Crystal  Space group  Case  Functional  Remark  Result  observed
InGaAl2N4  I-42m  -  PBEsol on HSE06 bands + SOC  -  electron mobility at 300 K (mean over directions) 909.3 cm²/(V s); electron mobility at 300 K (in the basal plane) 951.2 cm²/(V s); electron mobility at 300 K (along c) 825.7 cm²/(V s); electron mobility at 300 K (in the strained plane, on average) 951.2 cm²/(V s); electron mobility at 300 K (normal to the strained plane) 825.7 cm²/(V s); hole mobility at 300 K (mean over directions) 58.93 cm²/(V s)  -
4H-carborundum  P63mc  +2.4% [11-20] uniaxial strain  PBEsol on HSE06 bands + SOC  -  electron mobility at 300 K (mean over directions) 1054 cm²/(V s); electron mobility at 300 K (along the stress) 2159 cm²/(V s); electron mobility at 300 K (across the stress, on average) 501.2 cm²/(V s); hole mobility at 300 K (mean over directions) 308.3 cm²/(V s); hole mobility at 300 K (along the stress) 165.9 cm²/(V s); hole mobility at 300 K (across the stress, on average) 379.5 cm²/(V s)  SiC (4H, P63mc): hole mobility 115 cm²/(V s) (298 K, undoped); unstrained SiC (4H, P63mc): electron mobility 1000 cm²/(V s)
ScInAl2N4  P-4m2  -  PBEsol on HSE06 bands + SOC  -  electron mobility at 300 K (mean over directions) 738.0 cm²/(V s); electron mobility at 300 K (in the basal plane) 721.1 cm²/(V s); electron mobility at 300 K (along c) 771.7 cm²/(V s); electron mobility at 300 K (in the strained plane, on average) 721.1 cm²/(V s); electron mobility at 300 K (normal to the strained plane) 771.7 cm²/(V s); hole mobility at 300 K (mean over directions) 32.01 cm²/(V s)  -
hexagonal potassium aluminum silicide KAlSi  P63/mmc  -  PBEsol on HSE06 bands + SOC  -  electron mobility at 300 K (mean over directions) 201.0 cm²/(V s); electron mobility at 300 K (in the basal plane) 256.0 cm²/(V s); electron mobility at 300 K (along c) 90.96 cm²/(V s); hole mobility at 300 K (mean over directions) 36.48 cm²/(V s); hole mobility at 300 K (in the basal plane) 52.93 cm²/(V s); hole mobility at 300 K (along c) 3.583 cm²/(V s)  -
tetragonal Zn2InPN4  I-4  -  PBEsol on HSE06 bands + SOC  -  electron mobility at 300 K (mean over directions) 415.9 cm²/(V s); electron mobility at 300 K (in the basal plane) 419.0 cm²/(V s); electron mobility at 300 K (along c) 409.6 cm²/(V s); hole mobility at 300 K (mean over directions) 26.02 cm²/(V s); hole mobility at 300 K (in the basal plane) 33.91 cm²/(V s); hole mobility at 300 K (along c) 10.21 cm²/(V s)  -
MgAl2GeN4  I-42m  -  PBEsol on HSE06 bands + SOC  -  electron mobility at 300 K (mean over directions) 520.3 cm²/(V s); electron mobility at 300 K (in the basal plane) 553.3 cm²/(V s); electron mobility at 300 K (along c) 454.3 cm²/(V s); electron mobility at 300 K (in the strained plane, on average) 503.8 cm²/(V s); electron mobility at 300 K (normal to the strained plane) 553.3 cm²/(V s)  -
orthorhombic rubidium platinum telluride Rb2PtTe2  Immm  -  PBEsol on HSE06 bands + SOC  -  electron mobility at 300 K (mean over directions) 28.59 cm²/(V s)  -
rock-salt cadmium(II) sulfide  -  +0.5% [111] uniaxial strain  PBEsol on HSE06 bands + SOC  -  electron mobility at 300 K (mean over directions) 194.9 cm²/(V s); electron mobility at 300 K (along the stress) 195.5 cm²/(V s); electron mobility at 300 K (across the stress, on average) 194.5 cm²/(V s)  unstrained CdS (P63mc): electron mobility 0.034 m²/(V s) (300 K, pure)
2H-Si0.5Ge0.5  -  +1.2% equibiaxial strain in (0001)  PBEsol on HSE06 bands + SOC  doubtful  electron mobility at 300 K (mean over directions) 2732 cm²/(V s); electron mobility at 300 K (in the strained plane, on average) 3915 cm²/(V s); hole mobility at 300 K (mean over directions) 4134 cm²/(V s); hole mobility at 300 K (in the strained plane, on average) 5226 cm²/(V s); hole mobility at 300 K (normal to the strained plane) 1949 cm²/(V s)  -
trigonal gallium aluminum phosphide GaAl2P3  P3m1  -2.4% [0001] uniaxial strain  PBEsol on HSE06 bands + SOC  -  electron mobility at 300 K (mean over directions) 432.1 cm²/(V s); electron mobility at 300 K (along the stress) 324.8 cm²/(V s); electron mobility at 300 K (across the stress, on average) 485.8 cm²/(V s); hole mobility at 300 K (mean over directions) 300.8 cm²/(V s)  -
tetragonal magnesium boronitride  P4/mmm  -  PBEsol on HSE06 bands + SOC  -  electron mobility at 300 K (mean over directions) 176.2 cm²/(V s); electron mobility at 300 K (in the basal plane) 212.1 cm²/(V s); electron mobility at 300 K (along c) 104.4 cm²/(V s); electron mobility at 300 K (in the strained plane, on average) 212.1 cm²/(V s); electron mobility at 300 K (normal to the strained plane) 104.4 cm²/(V s)  -
Li2MgCdAs2  P-4m2  -  PBEsol on HSE06 bands + SOC  -  electron mobility at 300 K (mean over directions) 852.6 cm²/(V s); electron mobility at 300 K (in the basal plane) 926.7 cm²/(V s); electron mobility at 300 K (along c) 704.5 cm²/(V s); hole mobility at 300 K (mean over directions) 111.8 cm²/(V s); hole mobility at 300 K (in the basal plane) 121.6 cm²/(V s); hole mobility at 300 K (along c) 92.19 cm²/(V s)  -